Computed values

| Compound | System | Theory | Remark | Result |
|---|---|---|---|---|
| isolated slab of 6 cation layers cleaved from bulk brookite TiO2 parallel to (001) | orientation given for a 9.2 × 5.4 × 5.1 Å bulk cell, each surface carrying 1 adsorbed H2O per 50 Å² | LDA on r²SCAN+rVV10 geometries | the same calculation in r2SCAN+rVV10 missed its lab check | surface energy (mean of both faces, relative to the crystal and free H2O at 0 K) 0.8 J/m²; average adsorption energy E_ads per H2O molecule, referenced to the clean slab (negative if favourable) -1.760 eV |
| slab model of the monoclinic HfO2 (001) surface (P21/c, free-standing, 6 cation layers) | εxx = εyy = -3%, clean slab | HSE06 on r²SCAN+rVV10 geometries | not checked against measurements | surface energy (mean of both faces, relative to the equally strained crystal) 1.5 J/m²; energy above the unstrained bulk P21/c phase 463.0 meV per cation; energy of the corresponding bulk at the same strain with respect to unstrained monoclinic (P21/c) bulk 87.7 meV per cation; absolute difference in E_vac between the top and bottom surfaces 0.00 eV |